Compound  Space group  System  Method  Remark  Result
uncharged aqueous species [Sb(C$_{6}$H$_{4}$O$_{2}$)(OH)(H$_{2}$O)]  -  seesaw, singlet, ligand bound by 2 phenolic O; ligand, in any protonation state: catecholate  B3LYP-D4/C-PCM with no outer waters  -  highest harmonic frequency 3821 cm⁻¹
Nb (niobium)  Im$\bar{3}$m, No. 229  isolated [110] nanowire with a diameter of 0.83 nm, made, 14 atoms/cell, 300 K, I ∥ wire axis  RPBE on rescaled r2SCAN geometries  not checked against measurements; functionals differ widely on its moments  ballistic quantum conductance at ΔE$_{F}$ = -0.2 eV 5.46 G₀; ballistic quantum conductance at ΔE$_{F}$ = -0.1 eV 6.15 G₀; ballistic quantum conductance at ΔE$_{F}$ = +0.1 eV 5.60 G₀; ballistic quantum conductance at ΔE$_{F}$ = +0.2 eV 5.47 G₀